Simulation summary

Mo(110) surface with a 1/2 ML (2×1) oxygen overlayer in threefold sites, surface Mo atom (bonded to O and 10 Mo, and to O of the adsorbate; 1.1 Å below the adsorbate-free surface's top heavy atom; one of 2 alike) beside intact adsorbed MoO2Cl2, θ = 0.89 nm⁻² by RPBE ΔSCF on r2SCAN+rVV10 geometries (remark: its lab check passed, but had no case like this; partly dissociated, with a bond stretched by over 18%) => core-level Mo 3d5/2 binding energy (from the Fermi level, calibrated to one measured line) 228.15 eV, core-level Mo 3d5/2 binding-energy shift (relative to the substrate's own line) 0.25 eV